crystal; space group; case; theory; remark; result
orthorhombic InAsS3; Cmc2_1; antisite arsenic on the indium sublattice (As_In), in the growth that favours it most; r²SCAN+rVV10 with HSE06 band edges; further charges may be stable; defect formation energy at mid-gap 0.10 eV
sulvanite-type Cu3NbSe4(1 1 0) surface; -; terminated by a half-occupied layer of Cu2Se2 over CuNbSe2, from the bulk band edges; HSE06 hybrid DFT; -; valence band maximum below the vacuum level 5.29 eV
TaNb2Ir; P42/mmc; (100) surface, ending in Nb over Ta2Ir; r2SCAN meta-GGA; -; workfunction 3.86 eV
BeGeN2; Pna21; Cr on Ge's site; r²SCAN with HSE06 band edges; -; "(−/2−) level relative to the valence band maximum 4.44 eV; (−/2−) level's depth below the conduction band minimum 0.59 eV"
pyrite-type MgO2(1 1 0) surface; -; terminated by O over Mg2O2; r2SCAN meta-GGA; -; "energy of filled surface states above the top of the valence band 0.39 eV; energy of the lowest unoccupied surface state below the CBM 1.00 eV; mean of the two principal surface stresses (tension positive) 1.2 N/m"
double perovskite La2ZnTiO6; -; vanadium substituting for zinc; r²SCAN with HSE06 band edges; further charges may be stable; "unpaired electron count at charge +3 0.00; unpaired electron count at charge +2 1; unpaired electron count at charge +1 2; unpaired electron count at charge 0 3"
monoclinic Ca5As4P4(1 1 0) surface; C2/m; terminated by a half-occupied layer of Ca over As, from the bulk band edges; HSE06 hybrid DFT; -; electron affinity χ 2.13 eV
InAl3P4; P-43m; neutral Al vacancy, Al-rich; r2SCAN meta-GGA; -; ΔEf 5.48 eV
rhombohedral intermetallic Y2Co3Ni(01-12) surface; R-3m; terminated by a half-occupied layer of CoNi over Y; r2SCAN meta-GGA; -; mean of the two principal surface stresses (tension positive) 2.6 N/m
SrMg2S3; P-3m1; S vacancy, site 1b at 0 0 0.5; r²SCAN with HSE06 band edges; further charges may be stable; "zero-phonon line for hole capture in charge state +1 2.36 eV; Franck–Condon relaxation energy on hole trapping by the +1 charge state 0.75 eV; average phonon energy for hole capture in charge state +1 36 meV; S (Huang–Rhys, lower bound) for h⁺ capture at q = +1 21.0; classical hole capture barrier from the configuration coordinate diagram (initial charge +1) 0.86 eV; luminescence peak if a centre of charge +1 captures a hole radiatively 1.61 eV"
As2O5; P212121; S on O's site, site 4a at 0.21 0.22 0.25; r²SCAN with HSE06 band edges; -; spectral width of the emission at T = 300 K (e⁻ capture, initial q = +1) 0.63 eV
Mn2Fe(CN)6; P-31m; (10-11) surface, ending in half a plane of N over C, half a plane of N and MnC, from the bulk band edges; r2SCAN meta-GGA; -; valence band maximum below the vacuum level 8.47 eV
orthorhombic Sr(OH)2(1 0 0) surface; Pnma; terminated by H over H and O; r2SCAN meta-GGA; -; surface energy 0.32 J/m2
orthorhombic MgGeN2; -; aluminum substituting for magnesium (Al_Mg), in the growth that favours it most; r²SCAN with HSE06 band edges; -; "formation energy E_f of the defect with charge +1 for a Fermi level at the top of the valence band -1.59 eV; formation energy E_f of the defect with charge 0 for a Fermi level at the top of the valence band 2.50 eV"
trigonal BaSr2MgSi2O8; P-3m1; europium substituting for strontium (Eu_Sr); r²SCAN with HSE06 band edges; Its formation energy is below zero at every Fermi level, so either the crystal takes up this defect in bulk, or a competing phase that would limit it isn't listed; "unpaired electron count at charge +1 6; unpaired electron count at charge 0 7"
tetragonal AgCuCdSnSe4; I-4; strontium substituting for silver (Sr_Ag); HSE06 hybrid DFT; -; "(+/0) level relative to the valence band maximum 0.61 eV; (+/0) level's depth below the conduction band minimum 0.00 eV"